[DFT (r2SCAN)] Mn-decorated Σ13(431)/[-111] STGB in bcc-Mo, occupying Mo lattice sites, 3.95 solutes per nm²: nearest-neighbour Mn–Mo spacing (minimum) = 2.36 angstrom, nearest-neighbour Mn–Mn spacing (minimum) = 2.73 angstrom, Bader charge q_B of the Mn impurity = -0.15 e, change in grain boundary normal expansion with respect to the clean boundary = -0.18 angstrom